DFT results

With LDA, we obtain for Al substituting for Si (site 3 of 11) in GeSi11 (space group P3m1, trigonal) (1 in every 44 substituted) (remark: doubtful: the moment doesn't fit the electron count, so bands are partly filled on this k-mesh) a calculated gap between filled and empty levels of 0.000 eV. Calculations on Hf substituting for In in GaInPSb (space group Pmm2, orthorhombic) (25% Hf doping) with r²SCAN yield a calculated gap between filled and empty levels of 0.000 eV. With PBE, we obtain for HfO5W (space group Pmma, orthorhombic) a calculated gap between filled and empty levels of 0.185 eV. With optB88-vdW, we obtain for Bi2ITe (space group R-3m, rhombohedral) a calculated gap between filled and empty levels of 0.000 eV. Calculations on In substituting for Si (site 2 of 13) in GeSi13 (space group P1, triclinic) (1 in every 26 substituted) with PBEsol yield a calculated gap between filled and empty levels of 0.000 eV. With PBE+D3(BJ), we obtain for As substituting for Se (site 3 of 6) in MoS2Se6W3 (space group P3m1, trigonal) (16.7% As doping) a calculated gap between filled and empty levels of 0.000 eV. Calculations on O substituting for N in BGaNP (space group P-6m2, hexagonal) (11.1% O doping) with LDA yield a calculated gap between filled and empty levels of 0.000 eV. With PBEsol, we obtain for a neutral vacancy on the Ge sublattice (site 3 of 7) in Ge7Sn (space group P3m1, trigonal) (32-atom host supercell) a calculated gap between filled and empty levels of 0.000 eV. With PBE0, we obtain for a neutral N vacancy in γ-Si3N4 (space group Fd-3m) (28-atom cell) a calculated gap between filled and empty levels of 0.000 eV. Calculations on Tl substituting for Pb (site 3 of 3) in MgPb3O4 (space group P4mm) (1 in 12) with PBEsol0 yield a calculated gap between filled and empty levels of 0.000 eV. With r²SCAN+rVV10, we obtain for Se substituting for Sb (site 1 of 6) in GaInSb2 (space group C2, monoclinic) (16.7% Se doping) a calculated gap between filled and empty levels of 0.000 eV. Calculations on Se substituting for As in CuAu-I ordered InGaAs2 (space group P-4m2) (1 in 16) with PBEsol yield a calculated gap between filled and empty levels of 0.000 eV. With PBE, we obtain for Se substituting for As (site 2 of 2) in Nb4As3P (space group C2) (1 in 12) a calculated gap between filled and empty levels of 0.000 eV. Calculations on Br substituting for S (next to 3 In) in GaInS2 (space group P-6m2, hexagonal) (6.25% Br doping) with HSE06 yield a calculated gap between filled and empty levels of 0.000 eV. Calculations on CrFeO3 (space group R-3) with optB88-vdW yield a calculated gap between filled and empty levels of 0.133 eV. With PBE, we obtain for Pb substituting for Li in lithium nickel vanadate (LiNiVO4) (space group Cmcm, orthorhombic) (1 in every 4 substituted) a calculated gap between filled and empty levels of 0.000 eV.